Q: What does r2SCAN give for KPrPdO3 [C2/m]?
A: The optical dielectric constant is 5.11, the lattice contribution to the permittivity ε_latt is 7.71, the refractive index n is 2.26, the refractive index anisotropy (Δn) is 0.521, the sub-gap reflectivity R is 0.149 and the αe is 13.1 Å³ per formula unit.

Q: What does r2SCAN give for Co5MnSe8 [F-43m]?
A: The mean Co on-site force constant is 193 N/m, the mean Mn on-site force constant is 132 N/m and the mean Se on-site force constant is 159 N/m.

Task: estimate the r2SCAN+U result for Mn2Si(P2O7)2 [C2/c] (at 300 K).
Answer: median heat-carrier MFP 8.6 nm, median group speed of heat-conducting phonon modes 2.6 km s⁻¹ and median heat-carrier lifetime 3.5 ps

Q: What does r2SCAN + SOC give for p-type carriers in beta-CuI [P63mc]?
A: The absolute Seebeck coefficient S(T = 900 K) at doping level N = 1e+18 cm⁻³ is 668 uV/K, the absolute Seebeck coefficient S(T = 900 K) at doping level N = 1e+19 cm⁻³ is 470 uV/K, the absolute Seebeck coefficient S(T = 900 K) at doping level N = 1e+20 cm⁻³ is 278 uV/K and the absolute Seebeck coefficient S(T = 900 K) at doping level N = 1e+21 cm⁻³ is 120 uV/K.

Q: What does r2SCAN + SOC give for p-type carriers in Ba2AgScO4 [P4/mmm]?
A: The highest power factor normalised by the relaxation time at 300 K is 20 ×10¹⁰ W/(m K² s), the highest power factor normalised by the relaxation time at 600 K is 41 ×10¹⁰ W/(m K² s) and the highest power factor normalised by the relaxation time at 900 K is 52 ×10¹⁰ W/(m K² s).

Task: estimate the r2SCAN + SOC result for electron carriers in GaGeAsSe [P3m1] (remark: The undoped crystal's own electrons and holes change the coefficient by 10 μV/K or more up to 10¹⁸ per cm³ at 900 K, and the second set's often at heavier doping and lower temperature too. Those values hang on the gap, and on giving electrons and holes the same relaxation time. r2SCAN usually makes a gap too narrow. HSE06 gives these bands a gap of 1.10 eV).
Answer: absolute Seebeck coefficient S(T = 300 K) at doping level N = 1e+18 cm⁻³ -472 uV/K, absolute Seebeck coefficient S(T = 300 K) at doping level N = 1e+19 cm⁻³ -279 uV/K, absolute Seebeck coefficient S(T = 300 K) at doping level N = 1e+20 cm⁻³ -124 uV/K and absolute Seebeck coefficient S(T = 300 K) at doping level N = 1e+21 cm⁻³ -47 uV/K

Task: estimate the HSE06 + SOC result for electron carriers in HfAuIn [F-43m].
Answer: highest power factor normalised by the relaxation time at 300 K 10 ×10¹⁰ W/(m K² s), highest power factor normalised by the relaxation time at 600 K 28 ×10¹⁰ W/(m K² s) and highest power factor normalised by the relaxation time at 900 K 50 ×10¹⁰ W/(m K² s)

Task: estimate the r2SCAN + SOC result for CaAlSiH [P3m1] (remark: The undoped crystal's own electrons and holes change the coefficient by 10 μV/K or more up to 10¹⁸ per cm³ at 600 K and up to 10¹⁹ at 900 K, and the second set's often at heavier doping and lower temperature too. Those values, of which some even have their sign reversed, hang on the gap, and on giving electrons and holes the same relaxation time. r2SCAN usually makes a gap too narrow. HSE06 gives these bands a gap of 0.89 eV).
Answer: intrinsic carrier density at 600 K 1.1e+17 per cm³ and intrinsic carrier density at 900 K 1.6e+18 per cm³

Task: estimate the r2SCAN+rVV10 and r2SCAN result for Ba2MgAsP [Cmc21].
Answer: k²_max (thickness-shear mode) 4.7 %, largest thin-film piezoelectric coefficient e31,f 0.51 C m⁻² and maximum energy harvesting figure of merit 1.9 GPa

Q: What does r2SCAN give for YRu2P2 [I4/mmm]?
A: The % change in a per 1% change in cell volume is 0.25 and the percent change in lattice parameter c per 1% change in volume is 0.50.

Q: What does r2SCAN + SOC give for MgCd7O8 [P3m1] (remark: The undoped crystal's own electrons and holes change the coefficient by 10 μV/K or more up to 10¹⁹ per cm³ at 600 K and up to 10²⁰ at 900 K, and the second set's often at heavier doping and lower temperature too. Those values, of which some even have their sign reversed, hang on the gap, and on giving electrons and holes the same relaxation time. r2SCAN usually makes a gap too narrow. HSE06 gives these bands a gap of 1.45 eV)?
A: The relaxation-time-normalized electrical conductivity of the undoped crystal at 300 K is 0.00016 ×10¹⁸ per Ω m s, the relaxation-time-normalized electrical conductivity of the undoped crystal at 600 K is 0.057 ×10¹⁸ per Ω m s and the relaxation-time-normalized electrical conductivity of the undoped crystal at 900 K is 0.49 ×10¹⁸ per Ω m s.

Q: What does r2SCAN+U give for MnSn(PO4)2 [P21/m] (at 300 K)?
A: The median heat-carrier MFP is 46 nm, the median group speed of heat-conducting phonon modes is 2.8 km s⁻¹ and the median heat-carrier lifetime is 15 ps.

Q: What does r2SCAN give for InZr2(PO4)3 [R-3c]?
A: The optical dielectric constant is 3.21, the lattice contribution to the permittivity ε_latt is 22.0, the refractive index n is 1.79, the refractive index anisotropy (Δn) is 0.058, the sub-gap reflectivity R is 0.080 and the αe is 27.2 Å³ per formula unit.

Q: What does PBEsol + SOC give for hexagonal TaSi2?
A: The transition temperature Tc calculated with μ* set to 0.10 is 1.0 K and the transition temperature Tc calculated with μ* set to 0.16 is 0.14 K.

Task: estimate the r2SCAN result for MgGeN2 [I-42d].
Answer: volume 11.7 Å3/atom

Task: estimate the r2SCAN+U result for Rb3FeO3 [C2/m].
Answer: nearest-neighbour bond length d(Fe–O) 1.86 Å and nearest-neighbour bond length d(Rb–O) 2.70 Å

Q: What does r2SCAN give for Ca5Pd2 [C2/c]?
A: The Drude plasma frequency is 2.8 eV, the rms Fermi velocity √⟨v_F²⟩ is 0.38 ×10⁶ m/s, the logarithmic average phonon frequency ω_log is 9.7 meV, the ħω̄_2 is 13 meV, the λ⟨ω²⟩ is 35 meV² and the phonon energy at which the cumulative electron-phonon coupling λ(ω) reaches half its total is 9.2 meV.

Task: estimate the r2SCAN+rVV10 result for Ga4SnSb2Te [I-42m] (at 600 K).
Answer: upper cut-off frequency enclosing 50% of the integrated spectral thermal conductivity κ(ω) for 100 nm grains 54 cm^-1 and upper cut-off frequency enclosing 90% of the integrated spectral thermal conductivity κ(ω) for 100 nm grains 101 cm^-1

Task: estimate the r2SCAN result for BeCdSi2P4 [I-4].
Answer: dimensionless Fröhlich coupling strength for electrons 0.172, electron polaron binding energy Ep 9.6 meV, m*_pol (electron) 0.37 m₀, αh 0.189, binding energy of the hole polaron 11 meV and m_pol (holes) 0.44 m₀

Q: What does r2SCAN give for MgPtSc2O6 [R-3] (calculated at 600 K)?
A: The 100 × F_cubic/F_harmonic at classical thermal displacements is 20, the 4ph percentage of the scattering rate of heat-carrying modes is 6 and the tunnelling contribution as a percentage of thermal conductivity is 10.

Task: estimate the r2SCAN + SOC result for electron carriers in BiScTeO6 [P-31c].
Answer: absolute Seebeck coefficient S(T = 600 K) at doping level N = 1e+18 cm⁻³ -558 uV/K, absolute Seebeck coefficient S(T = 600 K) at doping level N = 1e+19 cm⁻³ -364 uV/K, absolute Seebeck coefficient S(T = 600 K) at doping level N = 1e+20 cm⁻³ -203 uV/K and absolute Seebeck coefficient S(T = 600 K) at doping level N = 1e+21 cm⁻³ -102 uV/K

Task: estimate the r2SCAN+rVV10 result for BiSbS3 [Pnma].
Answer: single-axis rms displacement u_rms (Bi, 298 K) 0.118 Å, single-axis rms displacement u_rms (Sb, 298 K) 0.128 Å and single-axis rms displacement u_rms (S, 298 K) 0.110 Å

Task: estimate the r2SCAN result for Y2HfS5 [Pnma].
Answer: rms vibrational amplitude of S in the a direction at 298 K 0.083 Å, u_rms(S) along b at 298 K 0.080 Å and √⟨u_c²⟩ of S at 298 K 0.078 Å

Q: What does HSE06 + SOC give for holes in Ag2GeS3 [Cmc21]?
A: The highest power factor normalised by the relaxation time at 300 K is 7.0 ×10¹⁰ W/(m K² s), the highest power factor normalised by the relaxation time at 600 K is 20 ×10¹⁰ W/(m K² s) and the highest power factor normalised by the relaxation time at 900 K is 33 ×10¹⁰ W/(m K² s).

Task: estimate the r2SCAN result for ZnPdGaO4 [C2/m].
Answer: first moment of the normalized phonon density of states 343 cm^-1, Debye characteristic temperature from the first moment of the phonon spectrum 658 K, largest gap in the phonon spectrum 7 cm^-1, zero-point energy 63.8 meV per atom and specific heat cv at 298 K 0.446 J/g·K

Task: estimate the HSE06 + SOC result for p-type carriers in SrCuSb [P63/mmc].
Answer: absolute Seebeck coefficient S(T = 900 K) at doping level N = 1e+18 cm⁻³ 63 uV/K, absolute Seebeck coefficient S(T = 900 K) at doping level N = 1e+19 cm⁻³ 99 uV/K and absolute Seebeck coefficient S(T = 900 K) at doping level N = 1e+20 cm⁻³ 109 uV/K

Q: What does HSE06 + SOC give for electrons in wurtzite CdSe [P63mc]?
A: The absolute Seebeck coefficient S(T = 900 K) at doping level N = 1e+18 cm⁻³ is -366 uV/K, the absolute Seebeck coefficient S(T = 900 K) at doping level N = 1e+19 cm⁻³ is -182 uV/K and the absolute Seebeck coefficient S(T = 900 K) at doping level N = 1e+20 cm⁻³ is -61 uV/K.

Task: estimate the r2SCAN+U result for NiV3O8 [P1] (calculated at 300 K).
Answer: upper cut-off frequency enclosing 50% of the integrated spectral thermal conductivity κ(ω) for 100 nm grains 86 cm^-1 and upper cut-off frequency enclosing 90% of the integrated spectral thermal conductivity κ(ω) for 100 nm grains 259 cm^-1

Q: What does r2SCAN give for K2Pb2O3 [I213] (remark: signs depend on the cell's orientation)?
A: The piezoelectric stress coefficient e14 is 0.02 C m⁻².

Task: estimate the HSE06 + SOC result for holes in Ag3VSeS3 [R3m].
Answer: highest power factor normalised by the relaxation time at 300 K 15 ×10¹⁰ W/(m K² s), highest power factor normalised by the relaxation time at 600 K 41 ×10¹⁰ W/(m K² s) and highest power factor normalised by the relaxation time at 900 K 62 ×10¹⁰ W/(m K² s)

Task: estimate the r2SCAN result for Zr2Ni2AlSb [I-42d] (remark: signs depend on the cell's orientation).
Answer: electronic contribution to the Pockels coefficient r41 -3.96 pm/V and electronic contribution to the Pockels coefficient r63 -3.98 pm/V

Q: What does r2SCAN give for Ba2NdAlO5 [P21]?
A: The phonon cutoff frequency is 797 cm^-1, the highest zone-centre LO frequency is 797 cm^-1, the first moment of the normalized phonon density of states is 291 cm^-1, the Debye characteristic temperature from the first moment of the phonon spectrum is 558 K, the largest gap in the phonon spectrum is 75 cm^-1 and the zero-point energy is 54.1 meV per atom.